DFT results

We ran r²SCAN on orthorhombic Ni2Ru3 (Immm, No. 71) and found that its mean atomic volume is 12.4 A^3/atom.
When rhombohedral As2PtRb4 (R-3m, No. 166) (under an applied pressure of 3 GPa) is calculated with r²SCAN, the mean atomic volume is 34.9 A^3/atom.
We ran PBEsol on Y4Hf2As5P (Cm) (-1.2% uniaxial strain along [010]) and found that its mean atomic volume is 21.6 A^3/atom.
We ran MACE-MPA-0 (machine-learned potential) on Ba2PtNi3 (R-3m) and found that its mean atomic volume is 19.8 A^3/atom.
We ran r²SCAN+rVV10 on cubic Cr6GaP (Pm-3, No. 200) and found that its mean atomic volume is 11.2 A^3/atom.
We ran PET-OMat-S (machine-learned potential) on rhombohedral H6PbPt (R-3m, No. 166) and found that its mean atomic volume is 10.5 A^3/atom.
When rhombohedral Al4IrNi2Rh (R-3m, No. 166) is calculated with PET-OMat-S (machine-learned potential), the mean atomic volume is 13.0 A^3/atom.
We ran PBEsol on In2Al3N3P2 (R3m) and found that its mean atomic volume is 15.8 A^3/atom.
When orthorhombic CuO4SnZn2 (Pmm2, No. 25) is calculated with r²SCAN, the mean atomic volume is 13.9 A^3/atom.
When Mg4PdAg2 (R-3m) is calculated with r²SCAN, the mean atomic volume is 19.1 A^3/atom.
When monoclinic F6HPd (C2/m, No. 12) (+1.5% (001) biaxial strain) is calculated with r²SCAN+D3(BJ) (remark: doubtful), the mean atomic volume is 11.8 A^3/atom.
When trigonal InO3Si (P-31m, No. 162) (-3% axial strain in the [1-100] direction) is calculated with HSE06, the mean atomic volume is 13.3 A^3/atom.